Formula & Space group & Case & Method & Remark & Formation enthalpy [eV per atom] & measured \\
\hline
Bi$_2$C$_6$PV$_3$ & - & isolated sheet & LDA & - & 0.83 & - \\
ordered Sr$_{0.25}$Ca$_{0.25}$Ba$_{0.5}$ZrO$_3$ & I4/mmm, no. 139 & - & revPBE & doubtful: it includes the strain energy of another functional's geometry & -3.07 & - \\
La-Li-Ag compound La$_2$LiAg$_3$ & R-3m, no. 166 & - & vdW-DF-C09 & - & -0.16 & - \\
La2NiPd3Zn3Ge3 & P3m1 & - & PBEsol & - & -0.59 & - \\
YSc3B8 & P6/mmm & - & MACE-MPA-0 (machine-learned potential) & - & -0.76 & - \\
alpha-sodium disulfide & - & - & MACE-MPA-0+D3(BJ) (machine-learned potential) & - & -0.97 & formation enthalpy = -397 kJ/mol for Na2S2 (298 K) \\
ordered InSb$_{0.25}$As$_{0.75}$ & P-43m, no. 215 & - & PBEsol & - & -0.15 & - \\
Ga2Se2Te & R-3m & sheet, 1 layer & rev-vdW-DF2 & - & -0.29 & - \\